DFT results

We ran HSE06 on r2SCAN+rVV10 geometries on a freestanding (101)-oriented HfO2 thin film 8 cation layers thick, cut from the ferroelectric orthorhombic Pca2_1 phase (polar c axis, coverage of 1 HF per 36 Å² on each face) (remark: not checked against measurements; the bare film is only metastable; it may have no barrier to the lower form; sensitive to the arrangement of H; only metastable) and found that its shift in bulk-based ionization potential from the bare-slab value (averaged over both surfaces) is 1.21 eV. When substitutional Zn on the Bi site in monoclinic BiSbTe3 (P2/m) (atomically ordered alloy, growth limit most favourable to defect formation, zinc and bismuth chemical potentials of -1.07 and -0.67 eV, respectively, measured from the elements) is calculated with r2SCAN+rVV10 with HSE06 band edges + a hydrogenic model with r2SCAN's band mass (remark: an unsure finite-size correction; not checked against measurements), the formation energy (charge 0, Fermi level at VBM) is 0.68 eV. We ran HSE06 ΔSCF on r2SCAN geometries on substitutional Ge on the Al site paired with substitutional Y on the Al site in corundum (Al2O3) (charge +1, atom: Ge with 6 O at 1.87 to 1.94 Å, part of the defect) (remark: such values missed their lab check) and found that its Ge 2p binding energy minus that of germanium substituting for aluminum in charge state +1 is -0.18 eV. We ran HISS on an O vacancy with added NH near the interface of SiO2 on the polar faces of 4H-SiC (model 3) (depth 0.8 Å from interface 1 into amorphous SiO2, 4H-SiC Si face (0001)) (remark: one site in one model; not checked against measurements) and found that its binding energy of NH at the defect relative to a free NH radical (positive if bound), same charge 0 before and after is 5.32 eV, its binding energy (positive if bound) relative to a free NH radical (Fermi level at the VBM of 4H-SiC) is 5.25 eV, its binding energy (positive if bound) relative to a free NH radical (Fermi level at mid-gap of 4H-SiC) is 5.32 eV and its binding energy (positive if bound) relative to a free NH radical (Fermi level at the CBM of 4H-SiC) is 5.32 eV. When an O atom (bonded to 2 In and 2 Ga; 3.08 Å from the defect) at an O vacancy holding one H (charge +1; as H on metal; the missing O was bonded to 2 In and 2 Ga; nearest metals In at 2.1 Å, Ga at 2.2 Å, Ga at 2.4 Å, In at 2.5 Å and Zn at 2.9 Å) in a-In–Ga–Zn–O with cation ratio In:Ga:Zn = 2:3:1 is calculated with r2SCAN meta-GGA (remark: not checked against measurements; a learned potential made the glass; without the cell's charged background, about 0.2 eV higher per unit of positive charge; with the core hole its sign may differ), the initial-state O 1s core-level shift (CLS) from the mean O binding energy in the defect-free film is 0.13 eV and the defect-induced initial-state shift in the O 1s binding energy of the same atom is 0.03 eV. When ReF6 + BH3 → ReHF5 + BH2F (gas-phase ligand exchange) is calculated with ωB97M-V//ωB97X-D3(BJ) (remark: not checked against measurements; strong spin-orbit coupling is left out), the ΔH of reaction at 298 K is -66.7 kJ mol⁻¹, the Gibbs free energy of the products relative to the reactants at 100 °C and 1 bar is -80.4 kJ mol⁻¹, the Gibbs free energy of the products relative to the reactants at 200 °C and 1 bar is -83.9 kJ mol⁻¹, the Gibbs free energy of the products relative to the reactants at 300 °C and 1 bar is -87.3 kJ mol⁻¹ and the Gibbs free energy of the products relative to the reactants at 400 °C and 1 bar is -90.6 kJ mol⁻¹. When the reaction SiCl4 → SiCl3* + Cl* (dissociative adsorption) on clean Ir(111) (slab model with a 1.02 nm² lateral cell) is calculated with rev-vdW-DF2//r2SCAN+rVV10 (remark: r2SCAN+rVV10 missed its lab check on barriers), the forward reaction barrier from the adsorbed state is 0.01 eV, the saddle-point energy relative to the separated reactants is -0.83 eV, the reverse activation barrier Ea(rev) is 0.84 eV and the maximum uphill energy along the reaction pathway, from any state to any later one is 0.01 eV. When Sb-doped diamond (Fd-3m) with [Sb] = 2.8×10²¹ cm⁻³ (1.56 at.% on C sites) (neutral dopants arranged periodically, fixed undoped r2SCAN cell, without spin-orbit interaction) is calculated with LAK on r2SCAN geometries (remark: not checked against measurements), the Fermi energy above the conduction band edge for jellium doping of the pure host to the same electron density is 0.411 eV. We ran r2SCAN meta-GGA on a Zn atom (neighbours O at 1.99, 2.00 and 2.01 Å; H at 1.61 Å; nearest metal Zn at 3.05 Å; 1.61 Å from the defect) at interstitial H (charge -1; as H on metal; nearest metals Zn at 1.6 Å, Zn at 1.8 Å, Zn at 2.5 Å, In at 2.9 Å and Zn at 3.3 Å) in amorphous indium zinc oxide with an atomic In:Zn ratio of 1:2 (remark: not checked against measurements; a learned potential made the glass; usually not the lowest form at this charge; without the cell's charged background, about 0.2 eV higher per unit of positive charge; with the core hole its sign may differ) and found that its initial-state Zn 1s core-level shift (CLS) from the mean Zn binding energy in the defect-free film is 0.27 eV and its defect-induced initial-state shift in the Zn 1s binding energy of the same atom is 0.52 eV. We ran ωB97M-V/SMD//B3LYP-D4 on the aqueous oxidation of the Si-Si bond of SiH2-SiH2 in the ring SiH2(SiH2)5 (a cluster model of amorphous silicon) by H2O2 (explicit solvation by 3 extra waters, 1 molar etchant, oxidation in more than one elementary step) (remark: this method missed its lab check) and found that its electronic energy of the pre-reaction complex with respect to the separated reactants is -20.8 kJ mol⁻¹, its electronic energy of the first transition state (Si–O bond formation with 2 hydrogen transfers) with respect to the isolated reactants is 55.9 kJ mol⁻¹, its Eel(adduct intermediate) − Eel(separated reactants) is 53.2 kJ mol⁻¹, its ΔE_TS2 vs. isolated reactants, Si-O formation + Si-Si scission + O-O scission + H transfer is 80.0 kJ mol⁻¹ and its electronic energy ΔE of the product complex referenced to the free reactants is -511.0 kJ mol⁻¹. When Mo at the (11-21)[1-100] symmetric tilt grain boundary in hcp Ru (sitting substitutionally on Ru positions, solute excess counted as 2.39 solute atoms per nm²) is calculated with PBEsol + Landauer transport (remark: the same calculation in r2SCAN missed its lab check on pure metals' clean boundaries; may not be converged), the ΔRA relative to the clean boundary is 0.042 fΩ m², the RA product is 0.439 fΩ m², the mean electron reflection probability is 40.7 % and the ballistic Landauer conductance per unit area is 0.9255 ×10¹⁵ S/m². We ran r2SCAN+rVV10 on the band of the O-H stretch of hydrogen-bonded OH bonded to Si (one mode per cell) at the reacting site before the step O-HfCl3* + NH3 → O-HfCl2(NH2)* + HCl (earlier: HfCl4 binds at O-H and loses Cl as HCl) on α-cristobalite SiO2(101) with 4.9 single silanols per nm² (1.6 nm² cell) (remark: such values missed their lab check in r2SCAN+rVV10; rough for a hydrogen-bonded group) and found that its Morse-estimated fundamental ν01 is 3417 cm^-1. When a C atom (in CO; bonded to O, and to Al of the surface) of the adsorbed product of the step Ni(CO)4 → Ni(CO)3* + CO* on clean Al(111) (coverage = 0.91/nm2) is calculated with r2SCAN+rVV10 (remark: the product may have lower forms), the C–O bond length is 1.15 Å, the C–Al bond length to the surface is 2.01 Å and the height relative to the topmost heavy atom of the surface before adsorption is 2.0 Å. When antipolar orthorhombic (Pbca) HfO2 with Ba on 6.25% of the cation sites and Nb on 12.5% of the cation sites (stress-free, one quasi-random Hf26Nb4Ba2O64 cell) is calculated with r2SCAN meta-GGA (remark: not checked against measurements), the smallest pseudocubic lattice constant is 5.041 Å, the intermediate-length cell edge in the pseudocubic setting is 5.103 Å and the max(apc, bpc, cpc) is 5.266 Å. We ran harmonic transition-state theory on RPBE//rev-vdW-DF2 on TiBr2* dissociation to TiBr* and Br* on C54-phase TiSi2(131) with mixed Si/Ti termination (indexed with a < b < c) (remark: the saddle has no imaginary mode on a rigid slab) and found that its log10 of the forward rate constant in s⁻¹ at 200 °C is 2.3, its log10 of the forward rate constant in s⁻¹ at 300 °C is 4.1, its log10 of the forward rate constant in s⁻¹ at 400 °C is 5.4 and its log10 kb (s⁻¹ per site, unit coverages) at 300 °C is 10.0. When H interstitial in 3:1:2 (In:Al:Zn) amorphous In-Al-Zn oxide (per-site values, averaged) is calculated with HSE06 (relaxed in HSE06) (remark: a learned potential made the glass; not checked against measurements; in r2SCAN it would probably ionise first at some sites), the lowest single-jump barrier, M–H → M′–H, charge -1 is 0.75 eV. When F-doped amorphous Ga-Zn-O (one F_O, Ga:Zn = 1:5) is calculated with DD-PBE0 (remark: a learned potential made the glass; not checked against measurements), the SD over sites of the energy of incorporation from ½F2 into an existing oxygen vacancy (charge 0 before, +1 after, Fermi level at the conduction band edge) is 0.34 eV. When cubic TiRu(1 0 0) (Pm-3m) (slab thickness 15.3 Å, surface cell 1×1, ions relaxed, plane spacing d = 1.53 Å at the cut, as-cut terminations Ti and Ru, Ti side, Ru atom at depth 1.42 Å (outermost atom at 0)) is calculated with r2SCAN meta-GGA (remark: r2SCAN probably overstates the clean faces' magnetism), the outward relaxation relative to the bulk-terminated position is 0.06 Å, the magnitude of the lateral shift from the unrelaxed bulk position is 0.00 Å, the partial charge from Bader analysis is -1.66 e, the nearest Ru–Ti separation is 2.591 Å and the atomic magnetic moment is 0.14 Bohr magnetons. We ran ωB97M-V//ωB97X-D3(BJ) on the gas-phase dissociation Mo(CO)5(SMe2)⁻ (in loosely held pieces) → Mo(CO)4(SMe2)⁻ + CO (remark: not checked against measurements) and found that its energy change on dissociation at 0 K is 1.01 eV. We ran HSE06 on r2SCAN geometries on an O atom (neighbours Zn at 1.89 Å (which has 3 O), Zn at 1.93 Å (4 O), Zn at 2.06 Å (5 O), Zn at 2.14 Å (5 O); 2.22 Å from the defect) at an O vacancy with one H 3.5 Å away (charge 0; as H on metal; the missing O was bonded to 1 Ga and 3 Zn; the metals nearest to the vacant site are Zn at 1.6 Å, Zn at 2.0 Å, Zn at 2.0 Å, Zn at 2.2 Å and Zn at 3.2 Å) in a-In–Ga–Zn–O with cation ratio In:Ga:Zn = 2:1:3 (remark: a learned potential made the glass; this form is never the stable one in HSE06) and found that its l = 0 component of the spin population in the atom's PAW augmentation sphere is 0.004 electrons and its p-electron spin moment of the atom within its PAW sphere is 0.045 electrons. We ran HSE06-D3(BJ)//r2SCAN+rVV10 on the reaction Zr* + 4 F* + 3 Htfac(g) → Zr vacancy + ZrF(tfac)3(g) + 3 HF(g) (tfac = trifluoroacetylacetonate) at a top Zr atom (originally bonded to 6 F; already out on the surface, 6.4 Å from its lattice site) on fluorinated m-ZrO2(-111) with 18.0 F/nm² (1.33 nm² supercell with the surface rebuilt) (remark: r2SCAN+rVV10 missed its lab check on which materials etch; the surface has many rebuilt forms, and lower ones may exist; the surface is metastable, as it has a lower form) and found that its ΔE_rxn per atom removed (overall reaction) is 2.21 eV. We ran RPBE on Si diffusion along the Σ11 (332)[1-10] symmetric tilt grain boundary in bcc W (remark: the same calculation in r2SCAN missed its lab check) and found that its Em(Si_W–V_W) along [1-10] is 2.19 eV, its Em(Si_W–V_W) along [11-3] is 1.78 eV, its energy barrier for Si interstitial or interstitialcy migration along [1-10] is 3.44 eV and its energy barrier for Si interstitial or interstitialcy migration along [11-3] is 2.03 eV. When tetragonal Ti2N(1 0 0) (P4_2/mnm) (anti-rutile-type structure, 19.7 Å slab, with a stepped cut in a cell of 3.02 × 9.87 Å, on one of the slab's two faces, for the Ti atom 1.69 Å below the outermost atom) is calculated with r2SCAN meta-GGA (remark: r2SCAN probably overstates the clean faces' magnetism), the partial charge from Bader analysis is 1.11 e, the nearest Ti–N separation is 2.044 Å and the atomic magnetic moment is 0.08 Bohr magnetons. We ran r2SCAN+rVV10 on the etch step (*N)SiF3 + HF(g) + HF(g) → *NH + HF(g) + SiF4(g) (HF breaking the last Si-N back bond, with a second HF as the proton's relay; once the site has reacted with 2 HF) on amorphous Si3N4 terminated with 4.3 F atoms and 4.3 NH groups per nm² (surface Si with pre-reaction bonds to F of 1.57, 1.57 and 1.58 Å and to N of 1.68 Å, of which the 1.68 Å one breaks, lateral cell area 1.16 nm²) (remark: a proton is already shared or passed in the adsorbed state; one patch of a glass that a learned potential made; one site of one small amorphous model; the reference surface relaxed to a lower form; the surface is metastable, as it has a lower form) and found that its zero-point energy correction to the barrier relative to the adsorbed reactant is -0.08 eV and its zero-point energy correction to the co-adsorption energy of the two reactant molecules is 0.17 eV.